Simulation summary

Formula; Symmetry; System; Functional; Result
SrMgPdAg; R3m; (11-20) surface, 11.5 Å film; PBEsol; workfunction 3.41 eV
Ti2Cr; I4/mmm; (101) surface, 14.5 Å film; HSE06; average DOS within approximately ±0.2 eV of the Fermi level 0.872 states/eV per atom
ZrSnPtS₆; No. 8; -; r2SCAN+rVV10; avg. interlayer spacing 5.832 Å
In₂B₂₅P₂₇; No. 44; close pair; r2SCAN; pair interaction energy E_int (negative values indicate attraction) -0.373 eV